Computed values

When an O atom (bonded to 1 In, 1 Ga and 1 Zn; 3.44 Å from the defect) at interstitial H (charge +1; as a hydroxyl; nearest metals Ga at 2.4 Å, In at 2.7 Å, Zn at 2.9 Å, In at 2.9 Å and Zn at 3.2 Å) in InGaZnO4 in a low-density amorphous state at 4.75 g/cm³ is calculated with r2SCAN meta-GGA (remark: not checked against measurements; a learned potential made the glass; without the cell's charged background, about 0.2 eV higher per unit of positive charge; with the core hole its sign may differ), the ΔEB(O 1s, initial state) with respect to the pristine-film O average is 0.06 eV and the initial-state O 1s core-level shift (CLS) from the same atom's binding energy in the pristine structure is 0.55 eV.